Calculations on BaPd5 (space group P6/mmm) with DFT (r2SCAN) yield an electron occupation of the 5p subshell per barium atom of 6.0, a Ba 5p-band center vs. E_F (occupied states) of -12.70 eV, an electron occupation of the 4d subshell per palladium atom of 9.4 and a Pd 4d-band center vs. E_F (occupied states) of -2.34 eV.